CeNi4B (P6/mmm): theory against experiment

Lattice constant c. Calculations give 6.964 Å with r²SCAN. Measurements give 6.992 Å (298 K) and 6.984 Å (298 K).

Lattice constant a. Calculations give 4.957 Å with r²SCAN. Measurements give 5.013 Å (298 K) and 5.005 Å (298 K).